DFT results

With HSE06, we obtain for AlAu2 (Cmc21) a mean atomic volume of 17 Å³ per atom.
With SevenNet-l3i5 (machine-learned potential), we obtain for ZnNb2Ta3 (P4/mmm) a stiffness matrix element C44 of 32.86 GPa, a Poisson's ratio νH in the Hill approximation of 0.428, a polycrystalline longitudinal elastic wave velocity vl of 4.145 km s⁻¹, a vt (polycrystal) of 1.469 km s⁻¹ and a θD from the mean sound velocity of 190.3 K.
Calculations on In2Sc3GdN6 (P3m1) with PBEsol+SOC yield a calculated energy band gap of 0.2 eV.
Calculations on Au3TaSSe3 (R3m) with PBEsol yield a calculated energy band gap of 0.4 eV.
With PBEsol+SOC, we obtain for ZnMn2Sc3 (P4/mmm) a D(E) averaged from about 0.2 eV below to about 0.2 eV above EF of 1.217 states/eV per atom, a maximum atom-resolved spin moment of 2.017 Bohr magnetons and a largest magnitude of the atomic orbital moment μL of 0.019 Bohr magnetons.
With HSE06, we obtain for TaNi2Al (Fm-3m) a lowest zone-center optical phonon frequency (negative if imaginary) of 132.9 cm^-1.
With rVV10, we obtain for VHfI6 (P-31m) (remark: not the ground state; doubtful: the gap is so narrow that the bands may be inverted) a conduction-band effective mass of 0.72 m0.
With r2SCAN, we obtain for ZnSc2GeN4 (I-4) (biaxial ε∥ = +2.4%, (110) plane) a lowest zone-center optical phonon frequency (negative if imaginary) of 169.4 cm^-1, a direction-averaged optical dielectric constant of 6.125 and a mean long-wavelength refractive index of 2.475.
With PBEsol, we obtain for CdBeSe2 (P-4m2) a mean atomic volume of 22 Å³ per atom.
Calculations on K2TlCsI4 (P2/m) with PBEsol yield a θD from the mean sound velocity of 107.8 K.
With PET-MAD-S 1.6 (machine-learned potential), we obtain for MoCu2 (R-3m) (remark: without LO-TO splitting) a top zone-centre optical mode of 226 cm^-1.
With PBEsol, we obtain for Al5Ru3 (Amm2) a mean atomic volume of 14 Å³ per atom.